First-principles data

langasite-type La₃Ga₅SnO₁₄ by r²SCAN -> total magnetic moment per atom 0.00 μB per atom
hexagonal Nb₂Fe₃Co [P6₃/mmc] by r²SCAN -> width of the hyperbolic energy window 0.00 eV, chroma C* 3, lightness L* 82, colour coordinate a* 1, b* 3, minimum plasma frequency over polarization directions 2.60 eV
NaLaSe2 [R-3m] by r²SCAN -> total magnetic moment per atom 0.00 μB per atom
CaAl2O4 [Fd-3m] by DD-r²SCANH -> calculated band gap 7.72 eV
hexagonal NaBeAs [P6₃/mmc] by r²SCAN+rVV10 -> bulk modulus B 49 GPa
orthorhombic FeIrO₄ [Cmmm], temperature: 300 by HSE06 -> 4ph share of the total scattering rate of heat-carrying phonons at 300 K (HSE06 phonon BTE) 5.0 %, κ-weighted median phonon MFP (HSE06, BTE, 300 K) 58.8 nm
MgTaN2 [R-3m] by r²SCAN+DMFT at 600 K with no U on the anions -> DMFT optical spectral weight below 0.5 eV relative to band theory 95 %, visible light transmittance of a 10 nm film (DMFT) 89.7 %, fraction of incident solar energy absorbed by the flat metal surface in DMFT 47 %, α(633 nm) from DMFT 18.4 per μm, R(633 nm) from DMFT 54 %, calculated paramagnetic-state gap in the dynamical mean-field theory calculation of optical properties 0.0 eV
thortveitite-type In2Ge2O7 [C2/m], (110) surface by r²SCAN -> IP 7.73 eV
orthorhombic ScCrOS₂ [Pnma] by r²SCAN -> shear elastic modulus 31 GPa, elastic modulus (E) 83 GPa
rhombohedral BiSc(BO₃)₂ [R3̄] by HSE06 -> calculated band gap 5.16 eV
LaSiBO5 [P31] by r²SCANh -> formation energy from the elements -3.28 eV per atom
orthorhombic LaWO₄Cl [Pnma] by harmonic phonons in HSE06 (as a correction to r²SCAN's) -> highest zone-centre mode wavenumber from HSE06 neglecting LO/TO splitting 1010 cm^-1, HSE06 imaginary soft-mode frequency (most negative value, 0 if none) -72 cm^-1, lowest HSE06 optical phonon frequency at Γ (negative if imaginary) -16 cm^-1, lowest phonon frequency at cell-doubling wavevectors (HSE06, negative if imaginary) -72 cm^-1, maximum phonon frequency (HSE06) 1026 cm^-1
MgHgSe2 [I-42d] by r²SCANh -> cell volume per atom 27.6 Å3/atom
(210) tetragonal HfZrN₂ surface [P4/mmm] by r²SCAN -> work function φ 2.43 eV
β-NaFeO2-type LiGaSe₂ by r²SCAN -> formation energy from the elements -1.06 eV per atom
beta-Sr₂SiO₄ [P2₁/c], temperature: 300 by HSE06 -> κ_L along the highest-κ_L direction (BTE, HSE06, 300 K) 2.06 W m⁻¹ K⁻¹, directionally averaged lattice thermal conductivity κ_L of the isotopically pure crystal at 300 K from the HSE06 phonon BTE 1.68 W m⁻¹ K⁻¹, 4ph share of the total scattering rate of heat-carrying phonons at 300 K (HSE06 phonon BTE) 12.1 %, κ-weighted median phonon MFP (HSE06, BTE, 300 K) 12.9 nm, HSE06 lattice thermal conductivity in the a direction at 300 K from the phonon BTE 1.52 W m⁻¹ K⁻¹, lattice thermal conductivity along the b axis at 300 K from the Boltzmann transport equation with HSE06 2.06 W m⁻¹ K⁻¹
(100) monoclinic Ba₂SrSb₂ surface [P2₁/c] by r²SCAN+rVV10 -> surface energy γ 0.57 J m⁻²
CaV4Se8 [F-43m] by r²SCAN -> shear elastic modulus 14 GPa, elastic modulus (E) 39 GPa
CaAl2Ge2 [P-3m1] by PBEsol -> electron-phonon resistivity at 300 K 53.6 μΩ cm
LaCuO3 [R-3c] by r²SCAN+U -> mass density 7.21 g/cc, energy above the lowest-energy combination of other phases 14 meV per atom
hexagonal MnTa₃S₆ [P6₃22] by r²SCAN+rVV10 -> calculated band gap 0.00 eV [experiment: band gap 0 eV (metallic, no gap)]
cubic Y₁₂Pd₆Al [Im3̄] by r²SCAN -> mass density 5.85 g/cc, energy above the lowest-energy combination of other phases 25 meV per atom, E_coh per atom 4.72 eV per atom, density of states at the Fermi level 0.79 per eV per atom
tetragonal AgZn₂GaS₄ [I4̄2m] by AMSET without the carriers' screening of phonons (r²SCAN's bands fitted to HSE06's, with spin-orbit coupling) -> relative contribution of polar optical phonons to hole scattering in the pure crystal at 600 K 94 %, thermoelectric power factor (PF) anisotropy ratio, best/worst axis, with hole doping optimized for the best axis (AMSET, T = 600 K) 1.2, AMSET best-axis power factor S²σ at optimal hole doping at 600 K 11.6 μW/(cm K²), AMSET electrical conductivity at 600 K for a hole concentration of 10¹⁹ cm⁻³ 8 S/cm, μ_h (p = 10¹⁹ cm⁻³, 600 K, AMSET) 5 cm²/Vs
monoclinic Sr₃RuO₆ [P2₁/c] by r²SCAN (remark: the magnetic order is undecided) -> total magnetic moment per atom 0.20 μB per atom